{"formula": "Pb2SbNbO6", "sg": "Pmm2", "xc": "WC", "calculated E_gap [eV]": 0.57}
{"formula": "SnGe2Te3", "sg": "P4/mmm", "case": "at a pressure of 6 GPa", "xc": "DFT-r2SCAN", "a-axis lattice constant [Å]": 4.188, "c-axis lattice parameter [Å]": 17.73, "volumetric mass density [g/cm3]": 6.905, "⟨dNN⟩ [Å]": 2.916, "minimum first-shell distance around Sn [Å]": 2.962, "maximum distance from Sn to its first-shell neighbors [Å]": 3.009}